Calculated properties

1. two-atom system of uncharged Ca and Hf in free space, lowest electronic state found, relative to the separate atoms: scalar-relativistic LDA (remark: not checked against measurements; lacks spin-orbit coupling, which matters here) interaction energy (2.8 Å apart) -1.049 eV
2. two-atom system of uncharged Li and O in free space, lowest electronic state found, relative to the separate atoms: scalar-relativistic ωB97M-V (remark: not checked against measurements) interaction energy (0.6 Å apart) 40.17 eV, interaction energy (0.7 Å apart) 26.38 eV, interaction energy (0.8 Å apart) 16.51 eV, interaction energy (0.9 Å apart) 8.961 eV, interaction energy (1 Å apart) 3.883 eV, interaction energy (1.1 Å apart) 0.652 eV
3. two-atom system of uncharged Rh and Hg in free space, lowest electronic state found, relative to the separate atoms: scalar-relativistic MP2 (remark: not checked against measurements) interaction energy (1.5 Å apart) 33.11 eV, interaction energy (1.6 Å apart) 21.02 eV, interaction energy (1.8 Å apart) 8.043 eV, interaction energy (2 Å apart) 2.425 eV, interaction energy (2.2 Å apart) 0.066 eV, interaction energy (2.4 Å apart) -0.663 eV
4. an isolated pair of neutral Fe and Sn atoms, lowest electronic state found, relative to the separate atoms: scalar-relativistic CCSD(T) (remark: not checked against measurements; less sure, as one determinant describes the pair poorly) interaction energy (0.9 Å apart) 244.7 eV, interaction energy (1.2 Å apart) 67.03 eV, interaction energy (1.3 Å apart) 43.19 eV, interaction energy (1.5 Å apart) 17.99 eV, interaction energy (1.8 Å apart) 3.841 eV
5. two-atom system of uncharged P and Rh in free space, lowest electronic state found, relative to the separate atoms: scalar-relativistic PBE0 (remark: not checked against measurements) interaction energy (1.1 Å apart) 58.54 eV, interaction energy (1.2 Å apart) 34.63 eV, interaction energy (1.3 Å apart) 19.87 eV, interaction energy (1.4 Å apart) 10.46 eV, interaction energy (1.5 Å apart) 4.603 eV, interaction energy (1.6 Å apart) 1.025 eV
6. an isolated pair of neutral Sr and Rh atoms, lowest electronic state found, relative to the separate atoms: scalar-relativistic MP2 (remark: not checked against measurements) interaction energy (0.45 Å apart) 3486.1 eV, interaction energy (0.5 Å apart) 2501.8 eV, interaction energy (0.6 Å apart) 1401.4 eV, interaction energy (0.7 Å apart) 841.7 eV, interaction energy (0.8 Å apart) 513.6 eV, interaction energy (0.9 Å apart) 309.2 eV
7. two-atom system of uncharged Mo and Au in free space, lowest electronic state found, relative to the separate atoms: scalar-relativistic r²SCAN (remark: not checked against measurements) interaction energy (2.4 Å apart) -2.162 eV
8. two-atom system of uncharged Fe and Hg in free space, lowest electronic state found, relative to the separate atoms: scalar-relativistic MP2 (remark: not checked against measurements) interaction energy (1.5 Å apart) 22.14 eV, interaction energy (1.8 Å apart) 6.586 eV, interaction energy (2.4 Å apart) 0.556 eV, interaction energy (2.6 Å apart) 0.225 eV
9. two-atom system of uncharged Ge and Pt in free space, lowest electronic state found, relative to the separate atoms: scalar-relativistic Hartree-Fock (remark: not checked against measurements; lacks spin-orbit coupling, which matters here) interaction energy (1 Å apart) 197.9 eV, interaction energy (1.1 Å apart) 125.1 eV, interaction energy (1.2 Å apart) 78.10 eV, interaction energy (1.3 Å apart) 48.40 eV, interaction energy (1.4 Å apart) 29.37 eV, interaction energy (1.5 Å apart) 17.30 eV
10. an isolated pair of neutral Be and Rh atoms, lowest electronic state found, relative to the separate atoms: scalar-relativistic LDA (remark: not checked against measurements) interaction energy (1.5 Å apart) -1.842 eV, interaction energy (1.6 Å apart) -2.892 eV
11. two-atom system of uncharged Cr and Y in free space, lowest electronic state found, relative to the separate atoms: scalar-relativistic Hartree-Fock (remark: not checked against measurements) interaction energy (1.2 Å apart) 50.36 eV, interaction energy (1.3 Å apart) 33.67 eV, interaction energy (1.4 Å apart) 22.97 eV, interaction energy (1.5 Å apart) 16.06 eV, interaction energy (1.6 Å apart) 11.47 eV, interaction energy (1.8 Å apart) 6.233 eV
12. two-atom system of uncharged N and Y in free space, lowest electronic state found, relative to the separate atoms: scalar-relativistic PBE0 (remark: not checked against measurements) interaction energy (1 Å apart) 37.45 eV, interaction energy (1.1 Å apart) 19.91 eV, interaction energy (1.2 Å apart) 9.546 eV, interaction energy (1.3 Å apart) 3.366 eV, interaction energy (1.4 Å apart) -0.333 eV, interaction energy (1.5 Å apart) -2.487 eV